Computed values

formula, space group, case, functional, remark, result
CaAg2GeF8, Cmmm, "neutral germanium interstitial (Ge_i), simulation box of 24 atoms", evGW0@r²SCAN, -, calculated ε(lowest unoccupied) − ε(highest occupied) 2.724 eV
Ta5Ru3, P4/mmm, "niobium atom occupying a tantalum lattice site (Nb_Ta) (site 3 of 3), 1 out of 20", HSE, "doubtful: the cells may differ in a second way, such as a distortion that only some of them made, so their differences needn't come from the stated change", substitution energy -0.02 eV